crystal & case & theory & remark & 0/-1 CTL referenced to the VBM of amorphous InGaZnO$_{4}$ [eV] \\
\hline
interstitial H near the interface of amorphous SiO2 on amorphous InGaZnO4 (model 2) & 5.0 Å into the amorphous SiO2 from interface 2, bonded to 1 O at charge +1, bonded to 1 Si at charge -1 & HISS & one site in one model; a metastable level in HSE06; the same calculation in HSE06 missed its lab check & 2.44 \\